Simulation summary

compound, space group, case, theory, result, experiment
wurtzite GaN, P63mc, -, HSE06, calculated VBM–CBM gap 3.20 eV, "band gap 3.5 eV (wurtzite, 300 K)"
CdS2, P63/mmc, -, HSE06, calculated smallest valence-to-conduction band separation at the same k-point 1.22 eV, -
rhombohedral ReTaVW₅, "R3m, No. 160", -, r2SCAN, average volume per atom 15.6 Å3/atom, -
orthorhombic GaGeN₃Zn, "C222₁, No. 20", -, HSE06, "BTE-calculated a-axis lattice thermal conductivity κL at T = 300 K at the HSE06 level 70.18 W/m·K; lattice thermal conductivity κb at 300 K from HSE06 BTE calculations 74.07 W/m·K; HSE06 κph(300 K) along the crystallographic c axis from the Peierls–Boltzmann equation 81.29 W/m·K; phonon mean free path at 50% cumulative lattice thermal conductivity at 300 K (BTE, HSE06) 368.0 nm; average lattice thermal conductivity without isotope scattering at 300 K from the Boltzmann transport equation using HSE06 82.93 W/m·K; relative contribution of four-phonon processes to the scattering of heat-carrying modes at 300 K, from the Boltzmann transport equation with HSE06 3.0 %", -
rhombohedral BiO₃Y, "R3c, No. 161", -, r2SCAN, rigidity modulus 27 GPa; Young's modulus 68 GPa, -
orthorhombic ScSi, "Pnma, No. 62", -, r2SCAN, formation energy per atom -0.86 eV atom⁻¹, -
tetragonal MoTa, "P4/nmm, No. 129", (212)-oriented surface, r2SCAN, E_vac − EF 3.91 eV, -
rhombohedral GeO₃Sn, "R3̄, No. 148", -, r2SCAN+rVV10, "phonon mean free path at 50% cumulative lattice thermal conductivity at 300 K (BTE, r2SCAN) 199.9 nm; κL (avg., isotopically pure, 300 K, r2SCAN-BTE) 21.30 W/m·K; 4ph scattering rate Γ_4ph normalised by the total rate for heat-carrying modes at 300 K (BTE with r2SCAN force constants) 3.0 %", -
cubic OTa, "Pm3̄m, No. 221", -, PBEsol, calculated density 13.33 g/cm3; energy relative to competing phases -11 meV/atom; DOS at the Fermi level 0.31 per eV per atom, -
monoclinic C₃Tc₂Zr₂, "C2/m, No. 12", (001)-oriented surface, PBEsol, γ_surf 2.35 J/m², -
tetragonal Ca₄In₂N, "I4₁/amd, No. 141", -, PBEsol, formation energy per atom -0.72 eV atom⁻¹, -
YTiTaO6, P2/m, -, r2SCANh, calculated smallest valence-to-conduction band separation at the same k-point 4.66 eV; calculated Eg (with SOC) 4.65 eV; calculated density 6.17 g/cm3; energy relative to competing phases 36 meV/atom, -
orthorhombic Be₂NiO₃, "Cmc2₁, No. 36", -, r2SCAN, largest site-resolved magnetic moment 1.59 μB; volume magnetization μ0M 0.00 T; energy of the lowest non-ferromagnetic order relative to the ferromagnetic state -50 meV per magnetic atom, -
rhombohedral MgNaScSe₃, "R3m, No. 160", gap: G0W0, "the Bethe-Salpeter equation (on r2SCAN's bands, from G0W0's gap), with any spin-orbit correction", lowest bright exciton energy (incl. any SOC shift) 3.42 eV, -
tetragonal K₂MnO₇V₂, "P4₂/mnm, No. 136", -, r2SCAN+rVV10, calculated density 2.92 g/cm3; energy relative to competing phases 1 meV/atom; cohesive energy 5.42 eV atom⁻¹, -
NiPt3Si4, P21/m, "(210) surface, no spin", r2SCAN, γ_surf 1.42 J/m², -